Simulation summary

With r²SCAN, we obtain for NaSrYH6 in #143 a valence-band separation Ev1 − Ev2 of 0.14 eV. With r²SCAN, we obtain for La2MnZnC in #123 an optical absorption per unit volume of a small spherical particle in water between 400 and 700 nm of 22 μm²/μm³ and an optical absorption per unit volume of a small spherical particle in water between 700 and 1350 nm of 6.2 μm²/μm³. With r²SCAN, we obtain for TaV4W5 in #123 a g(EF) of 0.81 per eV per atom. With r2SCAN+rVV10, we obtain for C6H4BrNO2Pb in #15 a mean Bader basin volume V_Bader of N of 13.7 Å3, a mean Bader basin volume V_Bader of H of 5.9 Å3, a mean Bader basin volume V_Bader of Pb of 25.8 Å3, a mean Bader basin volume V_Bader of C of 9.1 Å3, a mean Bader basin volume V_Bader of O of 16.3 Å3 and a mean Bader basin volume V_Bader of Br of 40.2 Å3. Calculations on Pb2MgSnS5 in Cmc21 with r2SCAN+rVV10 yield a formation energy from the elements of -0.8 eV atom⁻¹. With r2SCAN+rVV10 shifted to the HSE06 gap, we obtain for Rb2SrNpS4 in #10 a n(589 nm) at 38° from c of 2.04, an index of refraction at 589 nm along a principal axis tilted 20° from a of 2.23 and a nb(589 nm) of 2.23. Calculations on Tb2Al3Si2 in C2/m with r²SCAN yield a per-atom electron population of the occupied Tb(5d) states of 2.5, a centroid of the occupied Tb 5d PDOS (EF = 0) of -2.45 eV, a per-atom electron population of the occupied Al(3p) states of 2.0, a centroid of the occupied Al 3p PDOS (EF = 0) of -3.60 eV, a per-atom electron population of the occupied Si(3p) states of 2.9 and a centroid of the occupied Si 3p PDOS (EF = 0) of -3.51 eV. With r²SCAN, we obtain for Na4Y3US8 in R-3m a nearest-neighbour Y–S distance of 2.76 Å, a nearest-neighbour U–S distance of 2.81 Å and a nearest-neighbour Na–S distance of 2.89 Å.